Calculations on MgScAl6 (space group P4/mmm) with PET-OMat-S (machine-learned potential) yield an elastic stiffness coefficient c44 of 51.62 GPa, a Poisson's ratio from the Hill-averaged bulk and shear moduli of 0.284, an isotropic aggregate VP of 7.217 km s⁻¹, a polycrystalline transverse sound velocity of 3.967 km s⁻¹ and an elastic Debye temperature θD of 507.0 K.
With B1WC, we obtain for InB2N3 (space group P63/m) (at 2 GPa) a calculated lowest direct bandgap of 2.890 eV.
Calculations on Ti3CrC4 (space group R-3m) with SCAN+rVV10 (remark: doubtful: it includes the strain energy of another functional's geometry) yield a heat of formation of -0.73 eV atom⁻¹.
With SevenNet-l3i5 (machine-learned potential), we obtain for ordered In0.5Ga0.5As (space group P-4m2) (on the lattice of InGaSb2) an elastic stiffness coefficient c44 of 21.64 GPa, a Poisson's ratio from the Hill-averaged bulk and shear moduli of 0.088, an isotropic aggregate VP of 3.299 km s⁻¹, a polycrystalline transverse sound velocity of 2.217 km s⁻¹ and an elastic Debye temperature θD of 224.5 K.